Calculated properties

formula & case & method & remark & O 1s binding energy shift without final-state effects, relative to the O average in the defect-free film [eV] & initial-state chemical shift of the O 1s XPS binding energy from the same atom's defect-free value [eV] \\
\hline
amorphous In-Zn oxide (In:Zn = 1:2) & O atom (bonded to 1 In and 3 Zn; 3.54 Å from the defect) at interstitial H (charge +1; as a hydroxyl; nearest metals Zn at 2.4 Å, Zn at 2.5 Å, Zn at 2.6 Å, Zn at 2.7 Å and In at 2.7 Å) & DFT-r2SCAN & not checked against measurements; a learned potential made the glass; without the cell's charged background, about 0.2 eV higher per unit of positive charge; with the core hole its sign may differ & 0.05 & 0.00 \\
amorphous In-Ga-Zn-O (In:Ga:Zn = 1:4:1) & O atom (bonded to 3 Ga; 2.90 Å from the defect) at an O vacancy holding one H (charge -1; as H on metal; the missing O was bonded to 2 Ga and 1 Zn; nearest metals Zn at 1.6 Å, Ga at 1.7 Å, Ga at 1.9 Å, Ga at 3.2 Å and Ga at 3.2 Å) & DFT-r2SCAN & not checked against measurements; a learned potential made the glass; metals trap two of the electrons, and in HSE06 such forms are almost never as stable as charge +1; without the cell's charged background, about 0.2 eV higher per unit of positive charge; with the core hole its sign may differ & 0.67 & -0.15 \\
amorphous In-Ga-Zn oxide (In:Ga:Zn = 3:2:1) & O atom (bonded to 3 In and 1 Ga; 2.83 Å from the defect) at interstitial H (charge -1; as a hydroxyl; nearest metals In at 2.6 Å, In at 2.6 Å, Ga at 2.7 Å, In at 2.7 Å and Ga at 3.0 Å) & DFT-r2SCAN & not checked against measurements; a learned potential made the glass; it may ionize in a larger cell; metals trap two of the electrons, and in HSE06 such forms are almost never as stable as charge +1; without the cell's charged background, about 0.2 eV higher per unit of positive charge; with the core hole its sign may differ & -0.01 & 0.09 \\
amorphous In-Ga-Zn-O (In:Ga:Zn = 1:3:6) & O atom (bonded to 1 In and 3 Zn; 2.65 Å from the defect) at an O vacancy holding two H (charge +2; as one H on metal and a hydroxyl; the missing O was bonded to 3 In and 1 Zn; nearest metals In at 2.2 Å, In at 2.4 Å, Zn at 2.5 Å, In at 3.1 Å and In at 3.2 Å) & DFT-r2SCAN & not checked against measurements; a learned potential made the glass; without the cell's charged background, about 0.2 eV higher per unit of positive charge; with the core hole its sign may differ & 0.58 & 0.30 \\
amorphous Ga-Zn oxide (Ga:Zn = 1:5) & O atom (bonded to 4 Zn; 2.66 Å from the defect) at an O vacancy with one H 2.1 Å away (charge -1; as H on metal; the missing O was bonded to 1 Ga and 2 Zn; the metals nearest to the vacant site are Ga at 1.4 Å, Zn at 1.7 Å, Zn at 1.7 Å, Zn at 2.9 Å and Ga at 3.2 Å) & DFT-r2SCAN & not checked against measurements; a learned potential made the glass; metals trap two of the electrons, and in HSE06 such forms are almost never as stable as charge +1; without the cell's charged background, about 0.2 eV higher per unit of positive charge; with the core hole its sign may differ & -0.52 & -0.10 \\
amorphous Ga-Zn-O with Ga:Zn = 2:1 & O atom (bonded to 2 Ga and 1 Zn; 3.91 Å from the defect) at an O vacancy holding one H (charge -1; as H on metal; the missing O was bonded to 3 Ga; nearest metals Ga at 1.5 Å, Ga at 1.7 Å, Ga at 2.1 Å, Zn at 3.6 Å and Ga at 3.6 Å) & DFT-r2SCAN & not checked against measurements; a learned potential made the glass; metals trap two of the electrons; without the cell's charged background, about 0.2 eV higher per unit of positive charge; with the core hole its sign may differ & -0.23 & -0.01 \\
low-density non-crystalline InGaZnO4 (mass density 5.53 g/cm³) & O atom (bonded to 1 In and 2 Ga; 3.82 Å from the defect) at two interstitial H from a split H2 (charge 0; as one H on metal and a hydroxyl; the metals nearest to either H are Zn at 1.7 Å, Zn at 1.7 Å, Zn at 2.3 Å, Ga at 2.4 Å and Ga at 2.6 Å) & DFT-r2SCAN & not checked against measurements; a learned potential made the glass; with the core hole its sign may differ & 0.27 & 0.06 \\
amorphous Ga-Zn-O with Ga:Zn = 5:1 & O atom (bonded to 3 Ga; 2.79 Å from the defect) (the lower in shift of 2 such) at an O vacancy holding one H (charge +1; as H on metal; the missing O was bonded to 3 Ga; nearest metals Ga at 1.7 Å, Ga at 2.3 Å, Ga at 2.5 Å, Ga at 2.9 Å and Ga at 3.3 Å) & DFT-r2SCAN & not checked against measurements; a learned potential made the glass; without the cell's charged background, about 0.2 eV higher per unit of positive charge; with the core hole its sign may differ & -0.25 & -0.07 \\
amorphous In-Ga-O with In:Ga = 2:1 & O atom (bonded to 2 In and 1 Ga; 3.09 Å from the defect) at an O vacancy (charge +2; the missing O was bonded to 3 Ga; nearest metals Ga at 2.2 Å, Ga at 2.5 Å, Ga at 2.6 Å, Ga at 2.8 Å and Ga at 3.1 Å) & DFT-r2SCAN & not checked against measurements; a learned potential made the glass; the structure isn't a minimum in HSE06; without the cell's charged background, about 0.2 eV higher per unit of positive charge; with the core hole its sign may differ & 0.54 & 0.17 \\
amorphous In-Ga-Zn oxide (In:Ga:Zn = 1:2:1) & O atom (bonded to 1 In and 2 Ga; 3.69 Å from the defect) at an O vacancy (charge 0; the missing O was bonded to 1 In, 1 Ga and 1 Zn; nearest metals In at 1.3 Å, Ga at 1.7 Å, Zn at 3.2 Å, In at 3.4 Å and Zn at 3.5 Å) & DFT-r2SCAN & not checked against measurements; a learned potential made the glass; includes a lasting rearrangement of the glass; with the core hole its sign may differ & 0.14 & -0.14 \\